Computed values

| Formula | Symmetry | Theory | Ratio of bulk modulus to shear modulus | P-wave velocity VP [km/s] | Shear wave velocity [km/s] | Average acoustic velocity [km/s] | T_Debye [K] | Lower limit of lattice thermal conductivity [W/(m·K)] |
|---|---|---|---|---|---|---|---|---|
| Mg3SiO4F2 | Pnma, #62 | DFT (r2SCAN) | 1.67 | 8.28 | 4.78 | 5.31 | 721 | 2.1 |